Calculated properties

* α-cristobalite SiO2(101) with 4.9 single silanols per nm², etch step (*O)3Ge(OH) + HF(g) → (*O)3GeF + H2O(g) (HF replacing OH; Ge in place of the reacting Si atom), 1.63 nm² cell: r2SCAN+rVV10 (remark: charges from the smooth valence density) Bader charge of the reacting Ge atom at the transition state 2.58 e, Bader charge of the reacting O atom at the transition state -1.31 e, Bader charge of the reacting F atom at the transition state -0.74 e, Bader charge of the reacting H atom at the transition state 0.70 e